According to LDA, solid hydrogen peroxide (HO) ((110)-plane biaxial strain: +0.8%) has a minimum optical phonon frequency ω_min at the Γ point (imaginary modes negative) of 128.9 cm⁻¹.
At the r2SCAN level, Cd2 Ir3 Sr6 Zn1 [Cm] shows a bulk modulus K of 24 GPa.